Formula; Space group; Method; ⟨q_Bader⟩(Mg) [e]; ⟨q_Bader⟩(Cu) [e]; ⟨q_Bader⟩(Ga) [e]
Ga₂CuMg₃; Pnma, #62; r2SCAN; 1.51; -1.01; -1.76